compound; symmetry; experimental value; functional; computed energy gap [eV]
ordered Ga0.5Al0.5As; P-3m1; -; optB88-vdW; 0.00
InAlN2; R3m; Al0.5In0.5N (alloy, wurtzite, P63mc): optical gap = 2.56 eV (film, sputtered on sapphire, degenerate n-type 10^20-10^21 cm-3, Burstein-Moss shifted); HSE06; 1.82